- AgAu2Sn [F-43m]: GGA-PBE density 13.04 g/cm³, mean distance to the nearest neighbour 2.950 Å, lattice constant a 6.812 Å, mean distance from the Au site to its 8 nearest neighbours 2.950 Å